Compound  System  Functional  Remark  Result
dissociation step *Al(CH3)2I → *Al(CH3)I + *CH3 on the (321) facet of Mo  -  harmonic transition-state theory on rev-vdW-DF2  this method missed its lab check on barriers; the saddle is mainly another motion than the bond's breaking; a reactant or product has no intact minimum; further bonds break past the saddle  log10 of the forward rate coefficient in s⁻¹ at 200 °C 12.5; log10 of the forward rate coefficient in s⁻¹ at 300 °C 12.5; log10 of the forward rate coefficient in s⁻¹ at 400 °C 12.6; log10 of the fraction of gas-phase collisions with the surface that lead to reaction at 300 °C 0.0
GaN(000-1)-(2×2)-Ga_ad, clean surface  reaction N2H4(g) → NH2* + NH2* (dissociative adsorption; NH2 goes to the N rest atom and NH2 to the Ga adatom) at an adatom and the nearest rest atom (bare Ga and bare N), 1.05 nm² supercell  transition-state theory on RPBE//r2SCAN+rVV10  r2SCAN+rVV10 missed its lab check on barriers  base-10 logarithm of the per-site rate (s⁻¹, per free site) of barrier crossing from the gas at 1 Torr and 700 °C 0.5; base-10 logarithm of the per-site rate (s⁻¹, per free site) of barrier crossing from the gas at 1 Torr and 900 °C 0.8; base-10 logarithm of the per-site rate (s⁻¹, per free site) of barrier crossing from the gas at 1 Torr and 1100 °C 1.0; log10 k_ads→TS (k in s⁻¹) at 700 °C 6.7; log10 k_ads→TS (k in s⁻¹) at 900 °C 7.8; log10 k_ads→TS (k in s⁻¹) at 1100 °C 8.5
a free-standing (111) film of 3 cation layers cut from monoclinic (P21/c) ZrO2  with 4 × (O replaced by 2 F) on each face per 49 Å² cell  one-shot HSE06 on r2SCAN+rVV10 orbitals and geometries  not checked against measurements; the k-mesh can miss a band edge  mean electron affinity χ of the two faces, referenced to the bulk conduction band minimum 5.01 eV
ZnEt2 adsorbed on a free monolayer of WS2  molecular adsorption, coverage 0.72 nm⁻²  ωB97M-V//r2SCAN+rVV10  not checked against measurements  E_ads (negative for stable adsorption) -0.60 eV
[VCl5(H2O)](aq)  singlet state, octahedral geometry  B3LYP-D4/C-PCM with 12 explicit outer waters  a species often fell apart among outer waters  d_avg(V–Cl) 2.263 Å; average vanadium–water bond length 1.935 Å; H-bond count with outer waters (solute as donor) 2; nHB accepted from outer-shell waters 3
YAG garnet  Zr_Y  r2SCAN  the spin is unsure  no. of unpaired e⁻ (charge +1) 0.0; no. of unpaired e⁻ (charge 0) 1; no. of unpaired e⁻ (charge -1) 0.0; on-site magnetic moment of Zr in the 0 charge state, integrated over the PAW sphere 0.60 Bohr magnetons
pristine C54-TiSi2(001)  reaction EtOH → OEt* + H* (by O-H scission; EtOH = ethanol), supercell area 1.57 nm², p_gas = 10 Pa  transition-state theory on r2SCAN+rVV10  this method missed its lab check on sticking probabilities; the slab has a lower form  Ea(from adsorbed state, 250 °C) in the Arrhenius rate law 0.37 eV; log10 of the frequency factor for reaction of the adsorbed molecule in s⁻¹ at 250 °C 12.9; log10[k(250 °C)/s⁻¹] for the adsorbed precursor state reacting 9.3; base-10 logarithm of the reactive sticking coefficient, 250 °C 0.0
reaction IrO(Cp)* → IrO* + (Cp)* on Ir(211)  -  optB88-vdW//rev-vdW-DF2  this method puts whole depositions too far uphill  reaction energy with each species adsorbed separately -1.01 eV
clean TiN(100) surface  reaction MoO2Br2 → MoO2Br* + Br* at a full inhibitor layer of bis(dimethylamino)dimethylsilane (bound by SiMe2(NMe2)2 → SiC4H12N* + C2H6N*; 1.1 per nm²), supercell area 1.78 nm², p_gas = 10 Pa  transition-state theory on optB88-vdW//r2SCAN+rVV10  not checked against measurements; from a constrained structure, not a true saddle; the product can fall back, so it assumes a further step that takes 1 s; with estimated vibrations  log₁₀ of the net reaction rate per surface site (s⁻¹) at 250 °C, side reactions ignored 2.2; log₁₀ of the net reaction rate per surface site (s⁻¹) at 400 °C, side reactions ignored 2.0; log₁₀ of the net reaction rate per surface site (s⁻¹) at 550 °C, side reactions ignored 1.8
elementary step CH2OH* → HCHO* + H* on β-Mo2N(001) (Mo/N termination)  -  rev-vdW-DF2  not checked against measurements; the program warned about an electronic state  reaction energy with each species adsorbed separately -0.94 eV
Al(CH3CH(CH2)CH3)2(acac)/Al3Sc(111) (Al/Sc-terminated)  acac: acetylacetonate  rev-vdW-DF2  this method missed its lab check  adsorption energy (negative values indicate binding) -1.61 eV; ΔE_form (ref. Al(s), CH4(g), H2O(g), H2(g)) 6.93 eV
gaseous ZnEt(NiPr2)  name: (diisopropylamido)(ethyl)zinc  PBE0-D3(BJ)//ωB97X-D3(BJ)  not checked against measurements  first vertical ionization energy 7.06 eV; adiabatic IP 6.83 eV